Calculated properties

[r2SCAN+rVV10] SiMe2Cl2 adsorbed on bare cubic TaN(100), distorted, coverage 0.65 per nm², intact (remark: partly dissociated, with a bond stretched by over 18%; the thin slab distorts; the surface is metastable, as it has a lower form; at best metastable, as a reacted form is lower in r2SCAN+rVV10): shortest Cl-Ta bond length between adsorbate and surface = 2.55 Å, shortest Si-N bond length between adsorbate and surface = 1.76 Å, largest-magnitude change in Si-Cl bond length on adsorption (signed) = 0.371 Å, largest-magnitude change in Si-C bond length on adsorption (signed) = 0.017 Å